Co on the Si site in 4H-SiC (4H phase, 1×10²⁰ cm⁻³ defects on Si h sites, charge state +1, without free-carrier scattering) was studied in PBEsol (partly with r²SCAN force constants) + T-matrix and Boltzmann transport (remark: the same calculation in r2SCAN missed its lab check on dopants that give free carriers; the defect's scattering is probably a little low; from a small supercell, whose images affect the defect strongly), where its mean inverse phonon lifetime at 2 THz from defect-induced force-constant changes alone equals 0.070 ns⁻¹, its mean inverse phonon lifetime at 3 THz from defect-induced force-constant changes alone equals 0.35 ns⁻¹, its mean inverse phonon lifetime at 4 THz from defect-induced force-constant changes alone equals 1.1 ns⁻¹, its mean inverse phonon lifetime at 6 THz from defect-induced force-constant changes alone equals 6.0 ns⁻¹, its mean inverse phonon lifetime at 8 THz from defect-induced force-constant changes alone equals 42 ns⁻¹ and its mean inverse phonon lifetime at 12 THz from defect-induced force-constant changes alone equals 59 ns⁻¹.